Calculations on pseudomorphic Pd/Au(111) with PBEsol (remark: the same calculation in r2SCAN+rVV10 missed its lab check on wetting) yield an energy cost per film atom of growing monolayer 1 from strain-free bulk metal (negative when wetting is favoured) of 0.27 eV, a formation energy per atom of monolayer 2 relative to the unstrained bulk metal of 0.13 eV, a formation energy per atom of monolayer 3 relative to the unstrained bulk metal of 0.04 eV, a γ(1 ML/substrate) − γ(bare substrate), with μ_metal = E_bulk of 0.60 J/m2, an average energy per atom to desorb the whole first monolayer as free atoms of 4.17 eV and an energy of the substrate-capped first monolayer relative to the uncapped overlayer, per film atom of -0.40 eV. With LAK on r2SCAN geometries, we obtain for a Ga atom (bonded to 4 O; 3.27 Å from the defect) at an O vacancy (charge 0; the missing O was bonded to 1 In and 2 Ga; nearest metals In at 1.6 Å, Ga at 1.6 Å, Ga at 2.5 Å, Ga at 3.3 Å and Ga at 3.6 Å) in amorphous InGaZnO4 of low density (4.75 g/cm³) (remark: such values missed their lab check; a learned potential made the glass; includes a lasting rearrangement of the glass) a ⁷¹Ga NMR quadrupolar coupling parameter C_Q of 9.8 MHz. Calculations on Sr in place of Al at the 180° domain wall on (11-20) in wurtzite AlN (the armchair inversion boundary, charge -1, one defect per 107 Å² of wall, wall moving held flat) with LDA on r2SCAN+rVV10 geometries (remark: not checked against measurements) yield a barrier to domain-wall motion in the defect-free reference, same wall area of 1.946 eV. With r2SCAN+rVV10, we obtain for the etch step F(g) → F (on its neighbour Ge), with none of the surface's bonds parted (the first reaction of F• near the Ge-Ge back bond of (*Ge)GeF3; once the site has reacted with 2 F2) on Si0.5Ge0.5(100)-(2×1), with one F on each dimer atom (surface area of 1.22 nm² per cell) (remark: its electronic state is in doubt; one random arrangement of the alloy; the product is barely a minimum) an equilibrium length of the newly formed Ge-F bond in the optimized product structure of 1.85 Å.